Σ3 (11-1)/(-1-15)[1-10] asymmetric tilt grain boundary in CsCl-type RhAl / r²SCAN (remark: not checked against measurements) / work of separation, W_sep 3.95 J/m2
the Σ7 (21-30)[0001] symmetric tilt grain boundary in hcp Hf / r²SCAN (remark: not checked against measurements; the work of separation may be too high; may not be converged; may depend on the cell's size) / work of separation, W_sep 3.47 J/m2
Σ3 (112)[1-10] symmetric tilt grain boundary in CsCl-type IrAl / RPBE (remark: not checked against measurements) / work of separation, W_sep 3.44 J/m2
Σ57 (445)[1-10] symmetric tilt grain boundary in fcc Rh / RPBE (remark: not checked against measurements) / work of separation, W_sep 2.88 J/m2
Σ3 (111)[1-10] symmetric tilt grain boundary in rock-salt HfN / PBEsol (remark: not checked against measurements) / work of separation, W_sep 5.95 J/m2
(212)-twinned interface between two C11b MoSi2 crystals / r²SCAN (remark: not checked against measurements) / work of separation, W_sep 3.01 J/m2
junction of two C54 TiSi2(001) slabs with an interlayer of 11.9 fluorine atoms per nm², bottom layer first, close-packed atomic rows parallel, lattice parameters ordered a < b < c / r²SCAN (remark: this method missed its lab check; an idealized interface; the parted faces rebuild; a lower structure may exist) / lowest work of separation over all cuts 0.56 J/m2
Σ3 (110)//(114) asymmetric [1-10] tilt boundary of a rock-salt TaC bicrystal / r²SCAN (remark: not checked against measurements; the cut leaves faces that lie above the crystal's plain ones) / work of separation, W_sep 4.91 J/m2
Σ7 (321)[-111] symmetric tilt grain boundary in rock-salt MgO / r²SCAN (remark: not checked against measurements) / work of separation, W_sep 2.17 J/m2
(301)/[010] symmetric tilt GB of rutile SnO2 / PBEsol (remark: not checked against measurements) / work of separation, W_sep 2.74 J/m2
(10-14) TB in WC (WC type) / r²SCAN (remark: not checked against measurements; the work of separation may be too high; may not be converged) / work of separation, W_sep 6.15 J/m2
Σ3 (22-1)/(001)[1-10] asymmetric tilt grain boundary in L12 Al3Sc / PBEsol (remark: not checked against measurements) / work of separation, W_sep 2.29 J/m2